First-principles data

Within HSE06+D3, C4H5BrN2O in P-1 (-2% biaxial strain in the (001) plane) is found to have a calculated band gap of 5.12 eV.

OsPbTi in Cmcm (on the lattice of TiFePb) was studied in PBEsol+DMFT, where its calculated band gap equals 0.00 eV.

Al11Ti5 in P4mm was studied in HSEsol, where its calculated band gap equals 0.00 eV.

Cu5Si in P-62m was studied in DFT-HSE06, where its calculated band gap equals 0.00 eV.